formula, system, theory, remark, "C 1s core-level binding energy (CLBE, from the surface's pre-adsorption vacuum level, aligned to one measured peak) [eV]"
α-cristobalite SiO2(101) with 4.9 single silanols per nm², "C atom (in C6H17N3Zr; bonded to 3 H and N; one of 5 alike) of the adsorbed product of the step O-Zr(NMe2)3* + O → O-Zr(NMe2)2(NMeCH2)* + OH (earlier: Zr(NMe2)4 binds at O-H and loses NMe2 as HNMe2), coverage 0.61 per nm²", PBEsol ΔSCF on r2SCAN+rVV10 geometries, "its lab check passed, but had no case like this; the product may have lower forms", 290.67
"OH-terminated m-HfO2(-111) (terminal OH: 2.3 nm⁻², bridging OH: 2.3 nm⁻²)", "C atom (bonded to 2 C and 2 Co) of intact adsorbed dicobalt hexacarbonyl tert-butylacetylene, adsorbate coverage of 0.76 per nm²", r2SCAN ΔSCF on r2SCAN+rVV10 geometries, "its lab check passed, but had no case like this; less sure, as electrons probably drifted into a level that the hole pulls down", 290.17